[PET-MAD-S 1.6 (machine-learned potential)] Mg1 Pb1 S2 (R3m) (remark: without LO-TO splitting): highest optical phonon frequency at Γ = 347 cm^-1
[GGA-PBEsol] Bi2O2Se (I4/mmm) (remark: without LO-TO splitting): highest optical phonon frequency at Γ = 440 cm^-1
[GGA-PBE] Ga2 In1 Sc1 Se6 (P3̄m1) (remark: without LO-TO splitting): highest optical phonon frequency at Γ = 235 cm^-1
[GGA-PBEsol] HfO2 (Pca21), +1.6% uniaxial strain along [010] (remark: without LO-TO splitting): highest optical phonon frequency at Γ = 722 cm^-1; vs experiment: unstrained HfO2 (monoclinic, P21/c): highest zone-centre phonon = 774 cm⁻¹ (highest Raman-active mode, Raman spectroscopy)